{"compound": "goethite (FeO(OH))", "space_group": "Pnma", "system": "at 600 K", "method": "r²SCAN+U", "Γ_4ph as a percentage of Γ_total for heat-carrying phonons": 8, "100 × κC/(κP + κC)": 8}